When the gas-phase ligand exchange IrCp(CO)2 + AlH3 → IrH(CO)2 + AlH2Cp is calculated with PW6B95-D3(BJ)//ωB97X-D3(BJ) (remark: not checked against measurements; one step's saddle wasn't found in DFT), the ΔH$_{TS}$ (298 K, singlet, step 1 of 2, vs. separated reactants) is 31.5 kJ mol⁻¹.

We ran PBE0-D3(BJ)//ωB97X-D3(BJ) on the gas-phase oxidative addition Cu(hfac) + Si2H6 → Cu(SiH3)2(hfac) (hfac: hexafluoroacetylacetonate) (remark: the same calculation in ωB97M-V missed its lab check on activation energies) and found that its ΔH$_{TS}$ (298 K, singlet, step 2 of 2, vs. separated reactants) is -91.4 kJ mol⁻¹.